Task: estimate the r²SCAN result for a Ga atom (bonded to 5 O at 1.90 to 1.93 Å) in amorphous Ga-Zn oxide (Ga:Zn = 5:1) (defect-free, quenched sample 5) (remark: such values missed their lab check; a learned potential made the glass).
Answer: ⁷¹Ga NMR quadrupolar coupling parameter C_Q -14.7 MHz and quadrupole asymmetry parameter η 0.41

Q: What does HSE06 on r2SCAN geometries give for a Ga atom (bonded to 5 O at 1.89 to 2.01 Å) in non-crystalline Ga2O3 (no defects, quench #5) (remark: such values missed their lab check; a learned potential made the glass)?
A: The ⁷¹Ga NMR quadrupolar coupling parameter C_Q is 6.5 MHz.